| Compound | Space group | Case | Functional | Ionization potential (IP) [eV] | lab value |
|---|---|---|---|---|---|
| ordered InP0.6As0.4 | R3m, No. 160 | (11-20) surface, t_film = 8.6 Å | r2SCAN meta-GGA | 5.34 | - |
| wurtzite HgSe | P63mc | (11-20) surface, 8.7 Å film | HSE06 hybrid DFT | 5.94 | HgSe (F-43m): ionisation energy 5.8 eV (photoelectric threshold) |